Calculated properties

| crystal | space group | case | theory | result |
|---|---|---|---|---|
| SrTiNiAs2 | #119 | - | r2SCAN-L | density of states within about 0.2 eV of the Fermi level 0.210 states/eV per atom |
| CaAg4P2 | #65 | at 5 GPa | DFT (PBEsol) | density of states within about 0.2 eV of the Fermi level 0.238 states/eV per atom |
| Ba2Bi3 | #71 | +2% equibiaxial strain in (001) | DFT (r2SCAN) | density of states within about 0.2 eV of the Fermi level 0.470 states/eV per atom; energy relative to the unstrained cell 7.802 meV/atom; mean in-plane stress, positive in tension 1.513 GPa |
| VSnS2Se2 | #164 | -2% equibiaxial strain in (0001) | DFT-LDA | density of states within about 0.2 eV of the Fermi level 0.342 states/eV per atom; spin polarisation near the Fermi level 27.91 %; largest spin moment on one atom 0.896 μB |